Computed values

[ωB97M-V//ωB97X-D3(BJ)] gas-phase dissociation PH2(NEtMe)⁺ → PH(NEtMe)⁺ + H (remark: not checked against measurements): dissociation energy (T = 0 K) = 1.91 eV